| compound | system | functional | remark | 0/-2 transition energy with respect to the valence-band top of monoclinic HfO2 [eV] |
|---|---|---|---|---|
| interstitial O near the interface of monoclinic HfO2(001) on amorphous SiO2 | 2.2 Å into the monoclinic HfO2 from interface 1, bonded to 2 Hf + 1 O at charge +2, bonded to 2 Hf + 1 Si at charge -2 | HISS | one site in one model; the defect moves or rebonds away from this site; not converged with the cell's size; its depth differs with its charge; the same calculation in HSE06 missed its lab check | 2.58 |